Simulation summary

According to DFT-PBEsol, a (100)-oriented surface of BiScSe3 (P2_1/m) (13.0 Å thick layer) has a surface energy σ of 0.6 J m-2.
At the DFT (r2SCAN) level, a (010)-oriented surface of Sn2Al2La3 (Immm) (11.4 Å thick layer) shows a surface energy σ of 1.2 J m-2.